AuPd2Sn (Ama2, orthorhombic) was studied in PBEsol, where its density equals 13.30 g/cm3, its mean NN distance equals 2.773 Å, its lattice parameter a equals 4.673 Å, its b-axis length equals 10.01 Å, its cell parameter along the c axis equals 5.641 Å and its average Pd-site bond length (12 nearest neighbors) equals 2.856 Å. Sc2InN3 (P-3m1) was studied in PBEsol, where its density equals 5.860 g/cm3, its mean NN distance equals 2.250 Å, its lattice parameter a equals 3.222 Å, its cell parameter along the c axis equals 7.779 Å and its average In-site bond length (6 nearest neighbors) equals 2.310 Å. Pb3Sn2O7 (I4/mmm, tetragonal) was studied in PBEsol, where its density equals 9.314 g/cm3, its mean NN distance equals 2.170 Å, its lattice parameter a equals 4.080 Å, its cell parameter along the c axis equals 20.80 Å and its average Sn-site bond length (6 nearest neighbors) equals 2.045 Å. Within PBEsol, Pd3NiGe2Si2 (Pm, monoclinic) is found to have a density of 8.274 g/cm3, a mean NN distance of 2.394 Å, a lattice parameter a of 5.586 Å, a b-axis length of 3.447 Å, a cell parameter along the c axis of 6.039 Å and a lattice parameter β (conventional cell) of 90.03 deg.